{"formula": "splitting of surface-bound BN into adsorbed boron and nitrogen atoms on Ru(0001)", "xc": "RPBE//rev-vdW-DF2", "activation barrier from the adsorbed reactant [eV]": 1.08}
{"formula": "bond scission of adsorbed C2H5 that gives CH3CH* and H* on molybdenum (321)", "xc": "optB88-vdW//rev-vdW-DF2", "remark": "the same calculation in rev-vdW-DF2 missed its lab check", "activation barrier from the adsorbed reactant [eV]": 0.91}